{"formula": "AuIn2", "sg": "P4/mmm", "xc": "HSE06", "remark": "doubtful: it includes the strain energy of another functional's geometry", "energy of formation [eV/atom]": -0.15, "measured": "AuIn2 (Fm-3m): formation enthalpy -18 kcal/mol (298.15 K)"}
{"formula": "SrLiBi", "sg": "P63/mmc", "xc": "HSE06", "energy of formation [eV/atom]": -0.96}
{"formula": "Au4 Hf1 Zn1", "sg": "Cmmm, orthorhombic", "xc": "rMS-RPBEl", "energy of formation [eV/atom]": -0.46}
{"formula": "TaTiN2", "sg": "Pmc21", "xc": "r2SCAN", "energy of formation [eV/atom]": -1.19}
{"formula": "AgCd2AlS4", "sg": "I-42m", "xc": "PBEsol", "energy of formation [eV/atom]": -0.71}
{"formula": "Al3 Ni2 Ru1", "sg": "P-3m1, trigonal", "xc": "LDA", "energy of formation [eV/atom]": -0.67}
{"formula": "SrMoSe4", "sg": "I41/a", "xc": "r2SCAN", "energy of formation [eV/atom]": -0.92}
{"formula": "Mg2ZrO4", "sg": "C2/m", "xc": "MACE-MPA-0 (machine-learned potential)", "energy of formation [eV/atom]": -3.07}
{"formula": "Ge1 Mg2 P4 Pb1", "sg": "I-4, tetragonal", "xc": "r2SCAN", "energy of formation [eV/atom]": -0.31}
{"formula": "As1 C1 Mo1 Ti1", "sg": "P63mc, hexagonal", "xc": "r2SCAN-L", "energy of formation [eV/atom]": -0.61}
{"formula": "Ge1 Mg1 S4 Tl2", "sg": "I-42m, tetragonal", "xc": "LDA", "energy of formation [eV/atom]": -0.71}
{"formula": "In1 Rh2 Y2", "sg": "Immm, orthorhombic", "xc": "PET-OMat-S (machine-learned potential)", "energy of formation [eV/atom]": -0.78}
{"formula": "ordered Ga0.5Al0.5P0.5Sb0.5", "sg": "Pmc21, orthorhombic", "xc": "HSE06", "energy of formation [eV/atom]": -0.39}
{"formula": "Mo2 N4 Ta1 W1", "sg": "Amm2, orthorhombic", "xc": "PBEsol", "energy of formation [eV/atom]": -0.67}
{"formula": "B3P2Bi", "sg": "P3m1", "xc": "HSE06", "energy of formation [eV/atom]": 0.17}
{"formula": "Ge2 Pb1 Sn1", "sg": "Pmc21, orthorhombic", "xc": "r2SCAN", "energy of formation [eV/atom]": 0.15}
{"formula": "Pt1 Sc1 Zn2", "sg": "Fm-3m, cubic", "xc": "optB86b-vdW", "remark": "doubtful: it includes the strain energy of another functional's geometry", "energy of formation [eV/atom]": -0.68}
{"formula": "ordered Ba0.5Sr0.5CaOSe", "sg": "P3m1, trigonal", "xc": "HSE06", "energy of formation [eV/atom]": -2.37}
{"formula": "BaPbHf2O6", "sg": "Imm2", "xc": "HSE06", "energy of formation [eV/atom]": -3.01}
{"formula": "BaMgAu2In2", "sg": "P-3m1", "xc": "HSE06", "energy of formation [eV/atom]": -0.56}
{"formula": "La1 Se2 Tl1", "sg": "P63/mmc, hexagonal", "xc": "PET-OMAD-S (machine-learned potential)", "energy of formation [eV/atom]": -1.31}
{"formula": "Ti2AgAl3", "sg": "P3m1", "xc": "rSCAN", "energy of formation [eV/atom]": -0.10}
{"formula": "CuAgIn4", "sg": "P4/mmm", "xc": "r2SCAN-L", "energy of formation [eV/atom]": -0.03}
{"formula": "InGaSTe", "sg": "P-3m1", "xc": "rVV10", "energy of formation [eV/atom]": -0.38}
{"formula": "Hg5STe4", "sg": "R3m", "xc": "PBEsol", "energy of formation [eV/atom]": -0.13}
{"formula": "Li1 Rb1 S1", "sg": "P42/mmc, tetragonal", "xc": "r2SCAN+rVV10", "remark": "doubtful: it includes the strain energy of another functional's geometry", "energy of formation [eV/atom]": -1.01}
{"formula": "Ag1 Cu1 In2 S3 Se1", "sg": "P1, triclinic", "xc": "HSE06", "energy of formation [eV/atom]": -0.59}
{"formula": "Sr2Rh3Zn", "sg": "R-3m", "xc": "r2SCAN", "energy of formation [eV/atom]": -0.36}
{"formula": "ordered Rb0.5K0.5AgTe", "sg": "P-3m1, trigonal", "xc": "HSE06", "energy of formation [eV/atom]": -0.78}
{"formula": "Br6 Pb1 Rb1 Sb1", "sg": "P312, trigonal", "xc": "HSE06", "energy of formation [eV/atom]": -1.11}
{"formula": "Bi6 Ga7 P1", "sg": "I-4m2, tetragonal", "xc": "PBEsol", "energy of formation [eV/atom]": 0.04}
{"formula": "Ge3N2", "sg": "R-3m", "xc": "PBEsol", "energy of formation [eV/atom]": 0.39}